DFT results

formula; symmetry; functional; net spin moment [Bohr magnetons per atom]
Sr2MnGaF9; P21; PBE+U; 0.39